DFT results

## monoclinic ZrO$_2$(001) hydroxylated to 7.5 bridging OH/nm², reaction O-Zr(NMe2)3* + H2O → O-Zr(NMe2)2(OH)* + HNMe2 (co-reactant's ligand exchange; following O-H* + Zr(NMe2)4 → O-Zr(NMe2)3* + HNMe2; the grafted Zr is bonded to two O and one OH of the surface), periodic cell with a 1.07 nm² cross section
HSE06-D3(BJ)//r2SCAN+rVV10 results
remark: r2SCAN+rVV10 missed its lab check on barriers; a higher saddle may lie on the way; a lower path may exist; the barrier may be largely the molecule's release from another site
activation energy E$_a$ measured from the adsorbed state: 0.66 eV
energy of the transition state with respect to the infinitely separated reactants: -0.19 eV
ΔE‡_rev (adsorbed products → TS): 1.13 eV